When the (110) surface plane of magnesium cadmium sulfide (MgCdS$_2$) in Pna2$_1$ is calculated with r²SCAN+rVV10, the specific surface energy is 0.63 J m-2.